First-principles data

the reactant complex of the gas-phase insertion IrH(CO)4 + SiF2 → Ir(SiHF2)(CO)4, singlet
functional: ωB97X-D3(BJ)
Ir-H distance (bond that the reaction breaks): 1.62 Å
Ir-H Mayer bond order (bond that the reaction breaks): 0.76
Ir-Si distance (bond that the reaction forms): 3.16 Å
Ir-Si Mayer bond order (bond that the reaction forms): 0.18
Si-H distance (bond that the reaction forms): 3.72 Å
Si-H Mayer bond order (bond that the reaction forms): 0.00

trinickel aluminide in Pm-3m, AuCu₃-type structure, shear strain on (111) in [11-2], with all other stresses allowed to relax
functional: RPBE
remark: the same calculation in PBEsol missed its lab check; in PBEsol an instability sets in before the peak
ideal shear strength (first peak of the true stress): 4.04 GPa

AlP (F-43m) with O on 3.12% of the P sites (7.6×10²⁰ cm⁻³), periodic array of neutral dopants, at the undoped r2SCAN lattice, site symmetry 3m
functional: r2SCAN
remark: not checked against measurements
mean nearest-neighbor distance of O: 2.225 Å
shortest nearest-neighbor distance of O: 1.909 Å
longest nearest-neighbor distance of O: 3.173 Å
displacement of O from the lattice site: 0.66 Å
magnetic moment per dopant: 1 μB
mean nearest-neighbor distance of the replaced atom in the undoped host: 2.372 Å

HBr-adsorbed GaN(10-10) (surface density 3.0 HBr nm⁻², no preadsorbed species), lateral cell area of 0.99 nm²
functional: RPBE//r2SCAN+rVV10
shift of the vacuum level from the unmodified surface (against the potential deep in the slab): 1.02 eV

hafnon (hafnium orthosilicate), silicon-site scandium
functional: HSE06
remark: this charge state isn't settled
distance from the Sc atom to its nearest neighbour, O (charge +3): 1.88 Å
displacement of the Sc atom from the lattice site (charge +3): 1.70 Å
distance from the Sc atom to its nearest neighbour, O (charge +2): 1.88 Å
displacement of the Sc atom from the lattice site (charge +2): 1.40 Å
distance from the Sc atom to its nearest neighbour, O (charge -1): 1.88 Å
displacement of the Sc atom from the lattice site (charge -1): 0.00 Å

diamond cubic silicon, complex of sodium at an interstitial site and zinc on a lattice site, charge 0, spin 1/2, about Cs symmetry, nucleus: Si with 4 Si at 2.35 to 2.36 Å, 3.75 Å from the atom with the most spin, mean of 2 alike
functional: HSE06
remark: probably depends on the cell's size
net spin on the atom (in its Voronoi cell): 0.035 electrons
net s spin on the atom (in its PAW sphere): 0.002 electrons
net p spin on the atom (in its PAW sphere): 0.015 electrons
net d spin on the atom (in its PAW sphere): 0.001 electrons

Ir(C2H4) adsorbed on Ir(111) precovered with 5.8 N per nm², 1.03 nm² cell
functional: rev-vdW-DF2
remark: this method missed its lab check on clean surfaces
formation energy (against Ir(s), CH4(g) and H2(g)): 2.57 eV
change in adsorption energy from the clean surface (positive if weaker): 0.45 eV

gaseous SeHMe, name: hydrido(methyl)selenium
functional: G0W0@ωB97X-D3(BJ)//ωB97X-D3(BJ)
remark: not checked against measurements
binding energy of occupied level 5 (counted from the highest, with levels of like energy grouped): 20.9 eV
binding energy of occupied level 6 (counted from the highest, with levels of like energy grouped): 24.1 eV

reaction Mo(PhEt)2* → Mo(PhEt)* + PhEt* on Mo(111), PhEt: ethylbenzene
functional: optB88-vdW//rev-vdW-DF2
remark: the same calculation in rev-vdW-DF2 missed its lab check; an adsorbate's ring lies on the surface, and has nearly left its metal
activation barrier from the adsorbed reactant: 0.10 eV

interstitial H in amorphous In-Ga-Sn-Zn oxide (In:Ga:Sn:Zn = 2:1:1:2), charge -1, with H bonded to Ga at 1.62 Å, Ga at 1.67 Å, and 2.36 Å from the nearest O
functional: r2SCAN
remark: a learned potential made the glass; this method's wavenumbers just missed their lab check
highest harmonic wavenumber of H: 1950 cm-1
Bader charge of H: -0.45 e

amorphous In-Ga-O with In:Ga = 1:1, O atom (bonded to 2 In and 1 Ga; to 3 In and 1 Ga without the defect; 2.86 Å from the defect) at interstitial H (charge -1; as a hydroxyl; nearest metals Ga at 2.5 Å, In at 2.5 Å, In at 2.7 Å, In at 2.7 Å and In at 2.8 Å)
functional: r2SCAN
remark: not checked against measurements; a learned potential made the glass; it may ionize in a larger cell; metals trap two of the electrons, and in HSE06 such forms are almost never as stable as charge +1; includes a lasting rearrangement of the glass; without the cell's charged background, about 0.2 eV higher per unit of positive charge; with the core hole its sign may differ
initial-state O 1s binding-energy shift (relative to its element's mean in the defect-free film): 0.11 eV
initial-state O 1s binding-energy shift (relative to the same atom without the defect): 0.02 eV

cubic scandium(III) oxide, oxygen-site fluorine, spin magnetic moments of 0 and 1 μB in charge states +1 and 0, respectively
functional: HISS
remark: such values missed their lab check
vertical photoionization energy (electron release from charge 0): 2.08 eV
vertical emission energy if radiative (hole capture at charge 0): 4.57 eV

freestanding Hf₀.₅Zr₀.₅O₂ membrane with (100) faces and 8 cation layers, derived from the tetragonal P42/nmc polymorph, hkl relative to a 3.6 Å × 3.6 Å × 5.2 Å cell, alternating Hf and Zr cation planes, each surface covered with 3 HCl per 37 Å² cell
functional: r2SCAN+rVV10
remark: not checked against measurements
change from the bulk in the spacing between cation layers 1 and 2 (counted from the surface, mean of both faces): -11.4 %
change from the bulk in the spacing between cation layers 2 and 3 (counted from the surface, mean of both faces): 7.0 %
change from the bulk in the spacing between cation layers 3 and 4 (counted from the surface, mean of both faces): -2.0 %
change from the bulk in the spacing between cation layers 4 and 5 (counted from the surface, mean of both faces): 1.3 %

copper dialuminide in I4/mcm, Ru_Cu-O_i pair, θ-type cell of 96 sites, r = 3.82 Å, 1 common host neighbour, 4 Al around O
functional: r2SCAN
change in the relaxation volume on pairing: -0.2 Å³
largest displacement of a host atom: 0.21 Å
Bader charge of Ru: -3.90 e
shortest Ru-Al distance: 2.49 Å
displacement of Ru off the lattice site: 0.03 Å
Bader charge of O: -1.82 e

amorphous In-Zn-O with In:Zn = 1:1, O atom (bonded to 2 In and 2 Zn; to 1 In and 2 Zn without the defect; 3.86 Å from the defect) at an O vacancy holding two H (charge +2; as one H on metal and a hydroxyl; the missing O was bonded to 3 In; nearest metals In at 1.9 Å, In at 2.3 Å, In at 2.7 Å, Zn at 3.3 Å and Zn at 3.4 Å)
functional: HSE06 on r2SCAN geometries
remark: such values missed their lab check; a learned potential made the glass; includes a lasting rearrangement of the glass; the sign means little, as η is near 1
quadrupole coupling C_Q of ¹⁷O: 2.51 MHz

β-Si₃N₄(0001) covered with NH₂ (6.0 nm⁻²) and NH (6.0 nm⁻²), band of the wag of BH2 bonded to B and N (mixed with the twist of BH2 bonded to B and N; the higher in wavenumber of 2 such; one mode per cell) at the reacting site after the step N-H* + B2H6 → N-B2H5* + H2, lateral cell size 1.5 nm²
functional: r2SCAN+rVV10
remark: not checked against measurements; the product may have lower forms
infrared intensity (per cell, field normal to the surface): 30 km/mol

nitrogen in-diffusion at Rh(100), weakest-bound N_ads of 3 per cell (5.2 atoms nm⁻²), starting in the first 2.15 Å below the surface and ending 2.15–4.3 Å below it, both at minimum-energy sites, coadsorbates staying on the surface
functional: RPBE on rescaled rev-vdW-DF2 geometries
remark: not checked against measurements
overall barrier (without zero-point energy): 1.81 eV

amorphous multicomponent oxide with In, Ga and Zn cations in a mole ratio of 1:3:6, Ga atom (with a share of the trapped electrons; neighbours O at 1.85, 1.88 and 1.90 Å; nearest metal Zn at 2.38 Å; 2.46 Å from the defect) at an O vacancy holding one H (charge -1; as H on metal; the missing O was bonded to 2 Ga and 1 Zn; nearest metals Ga at 1.7 Å, Zn at 1.9 Å, Ga at 2.5 Å, Zn at 3.2 Å and Ga at 3.3 Å)
functional: LAK on r2SCAN geometries
remark: such values missed their lab check; a learned potential made the glass; it may ionize in a larger cell; metals trap two of the electrons, and in HSE06 such forms are almost never as stable as charge +1
quadrupole coupling C_Q of ⁷¹Ga: 12.0 MHz
field-gradient asymmetry η: 0.84

NiCl on Si-terminated NiSi₂(111) with 3.5 preadsorbed N(CH₃)₂ per nm², simulation cell of 1.15 nm² in the surface plane
functional: rev-vdW-DF2
remark: this method missed its lab check on clean surfaces
formation energy (against Ni(s), HCl(g) and H2(g)): -1.30 eV
change in adsorption energy from the clean surface (positive if weaker): 0.05 eV

Hf(CH2)(CH3) adsorbed on Si-terminated HfSi(210) (axes b < c < a)
functional: rev-vdW-DF2
remark: this method missed its lab check
formation energy (against Hf(s), CH4(g) and H2(g)): 1.05 eV

Si3≡Si• dangling bond near the HfSiO₄/Si(001) interface, 0.6 Å into the Si from interface 1, the upper (001) face of Si against HfSiO4, total charge +1, reaction: Si-H + H on an anion → bare Si + H2
functional: r2SCAN
remark: one path at one site in one model; the H2 is bound to the site; the same calculation in HSE06 missed its lab check
energy of the transition state relative to the neutral dangling bond alone, H2 in the gas and a hole at the valence edge of Si: 0.22 eV
energy of the final state relative to the neutral dangling bond alone, H2 in the gas and a hole at the valence edge of Si: 0.14 eV

Al₃Hf in I4/mmm, unsupported (001) film with a thickness of 1.11 nm, made, D0₂₂ phase, N = 5 layers, double-sided Al termination, 300 K, j ∥ [010]
functional: r2SCAN
remark: not checked against measurements
ballistic conductance per width: 6.60 G₀/nm
ballistic conductance per cross-sectional area: 0.462 ×10¹⁵ S/m²
ratio to the bulk's ballistic conductance per area: 0.887
ratio to the bulk's conductivity (at the same constant relaxation time): 0.672

gaseous 1,4-C6H4(NH2)2, name: 1,4-diaminobenzene
functional: G0W0@ωB97X-D3(BJ)//ωB97X-D3(BJ)
binding energy of occupied level 7 (counted from the highest, with levels of like energy grouped): 13.2 eV
binding energy of occupied level 8 (counted from the highest, with levels of like energy grouped): 14.2 eV
binding energy of occupied level 9 (counted from the highest, with levels of like energy grouped): 14.8 eV
binding energy of occupied level 10 (counted from the highest, with levels of like energy grouped): 16.4 eV
binding energy of occupied level 11 (counted from the highest, with levels of like energy grouped): 16.4 eV
binding energy of occupied level 12 (counted from the highest, with levels of like energy grouped): 17.2 eV

gaseous Mg(NEtMe)2, name: bis(ethylmethylamido)magnesium
functional: ωB97M-V//ωB97X-D3(BJ)
Mg 3s share of the extra electron's orbital in the relaxed anion: 54 %
N 2p share of the extra electron's orbital in the relaxed anion: 6 %
N 2s share of the extra electron's orbital in the relaxed anion: 5 %
share of the extra electron's orbital in the relaxed anion that lies outside the free atoms' occupied shells: 32 %
root-mean-square radius of the extra electron's orbital in the relaxed anion: 2.5 Å

amorphous In-Ga-O with In:Ga = 1:2, Ga atom (bonded to 4 O and 1 H; to 5 O without the defect; 1.72 Å from the defect) at an O vacancy with one H 3.6 Å away (charge -1; as H on metal; the missing O was bonded to 1 In and 2 Ga; the metals nearest to the vacant site are In at 1.5 Å, Ga at 1.7 Å, In at 2.5 Å, Ga at 3.0 Å and Ga at 3.3 Å)
functional: HSE06 on r2SCAN geometries
remark: such values missed their lab check; a learned potential made the glass; metals trap two of the electrons, and in HSE06 such forms are almost never as stable as charge +1
quadrupole coupling C_Q of ⁷¹Ga: 13.5 MHz

first transition state for cleavage of the Si–O bond in the SiO₂ cluster model SiF₃-OSi(OH)₃ by HF₂⁻ in aqueous solution, no further explicit waters, etchant at 1 mol/L, associative path; at this point: Si-F forms and H transfer
functional: ωB97M-V/SMD//B3LYP-D4
Si-O Wiberg bond order (bond to the leaving group): 0.77
intrinsic atomic orbital charge on the central Si: 2.11 e
intrinsic atomic orbital charge on the leaving O: -1.02 e
Si-F Wiberg bond order (forming bond): 0.14

amorphous multicomponent oxide with In, Ga and Zn cations in a mole ratio of 5:1:3, Zn atom (bonded to 5 O; to 4 O without the defect; 1.55 Å from the defect) at an O vacancy with one H 3.7 Å away (charge +1; as H on metal; the missing O was bonded to 3 In and 1 Zn; the metals nearest to the vacant site are Zn at 1.6 Å, In at 2.1 Å, In at 2.6 Å, Zn at 3.0 Å and In at 3.0 Å)
functional: LAK on r2SCAN geometries
remark: such values missed their lab check; a learned potential made the glass; the sign means little, as η is near 1
quadrupole coupling C_Q of ⁶⁷Zn: -7.0 MHz

densified form of amorphous SiO₂, reaction Si-O + H2 → Si-H + H-O of one molecule with one Si-O bond, attack at the Si of one SiO4 unit, 1.63 Å bond taken as typical, leaving O shared by 2 Si with a bridging angle of 131°
functional: r2SCAN+rVV10
remark: barely checked against measurements; the glass is a bond-switching model; probably about 0.2 eV too low, to judge by coupled cluster on molecules; a higher saddle may lie on the way
transition-state energy (relative to the free gas and the empty glass): 2.65 eV
activation barrier (from the molecule's lowest state beside the bond): 2.69 eV

monoclinic zirconium oxide, complex of zirconium-site scandium and oxygen-site chlorine, charge +1, spin 1/2, on the O site with 3 Zr at a mean 2.09 Å, about C1 symmetry, nucleus: Zr with 6 O at 2.03 to 2.28 Å and 1 Cl at 2.54 Å, 4.92 Å from the atom with the most spin
functional: DD-PBE0 on HSE06 geometries
remark: this charge is never the stable one
quadrupole coupling eQVzz/h of ⁹¹Zr: -38.5 MHz
net spin on the atom (in its Voronoi cell): 0.015 electrons

initially bare ZrN(100), after adsorbing 9.5 H per nm², removal of one surface atom as Zr(g), 0.84 nm² cell
functional: rev-vdW-DF2//r2SCAN+rVV10
remark: not checked against measurements; an upper bound
removal energy (at the easiest site found, with any ligands taken from the surface): 11.13 eV

gaseous ZrCl2(NEt2), name: dichloro(diethylamido)zirconium
functional: binary-encounter-Bethe (BEB) theory on G0W0 levels//ωB97X-D3(BJ)
remark: not checked against measurements
electron-impact ionization rate coefficient (Maxwellian electrons, kT = 2 eV): 1e-15 m³/s
electron-impact ionization rate coefficient (Maxwellian electrons, kT = 3 eV): 6.7e-15 m³/s
electron-impact ionization rate coefficient (Maxwellian electrons, kT = 5 eV): 3.9e-14 m³/s
electron-impact ionization rate coefficient (Maxwellian electrons, kT = 10 eV): 1.9e-13 m³/s

gaseous CoCp(CNMe), name: (cyclopentadienyl)(methyl isocyanide)cobalt
functional: binary-encounter-Bethe (BEB) theory on G0W0 levels//ωB97X-D3(BJ)
remark: not checked against measurements
electron-impact ionization rate coefficient (Maxwellian electrons, kT = 2 eV): 1.6e-15 m³/s
electron-impact ionization rate coefficient (Maxwellian electrons, kT = 3 eV): 8.4e-15 m³/s
electron-impact ionization rate coefficient (Maxwellian electrons, kT = 5 eV): 4e-14 m³/s
electron-impact ionization rate coefficient (Maxwellian electrons, kT = 10 eV): 1.8e-13 m³/s